Simulation summary

GaN, Mn(Ga)–Be(i), charge +2, spin 2, about Cs symmetry, nucleus: Ga with 4 N at 1.94 to 1.98 Å, 3.22 Å from the atom with the most spin | DD-PBE0 on HSE06 geometries (remark: the isotropic part lacks core polarization) | A_iso(⁶⁹Ga): 17.8 MHz | dipolar hyperfine coupling T(⁶⁹Ga) (A∥ = A_iso + 2T): 0.88 MHz